Calculated properties

## ordered Zr0.5Ti0.5SnS4, freestanding sheet
r2SCAN+rVV10 results
remark: doubtful: it includes the strain energy of another functional's geometry
mixing energy relative to isostructural ZrSnS4 and TiSnS4 sheets: 3.779 meV/atom